First-principles data

r²SCAN run on Rh₅Sc₂Te (Pbam) finished: Bader volume averaged over Sc sites = 9.5 Å³, Bader volume averaged over Rh sites = 17.4 Å³, Bader volume averaged over Te sites = 18.6 Å³
r²SCAN run on LuAsP₄ (P2₁/m) finished: occupation n_4p per As atom = 3.5, barycentre of the filled part of the As 4p band referenced to the valence band edge E_v = -2.86 eV, occupation n_3p per P atom = 3.5, barycentre of the filled part of the P 3p band referenced to the valence band edge E_v = -3.76 eV